Calculated properties

Task: estimate the TM result for CaCdFe2Ge4O12 [C2].
Answer: net magnetization 0.00 μB/atom

Task: estimate the Stillinger-Weber (force field) result for ordered Hg0.4Zn0.6S0.6Te0.4 [Cm].
Answer: volume 24.9 Å^3/atom

Task: estimate the MACE-MPA-0 (machine-learned potential) result for Ti2CoPd(110) [P4/mmm] (d_slab = 5.9 Å).
Answer: γ_surf 1.77 J/m^2

Q: What does r2SCAN give for Zr12AlIn5N6 [P-62m]?
A: The ΔHf is -1.24 eV per atom.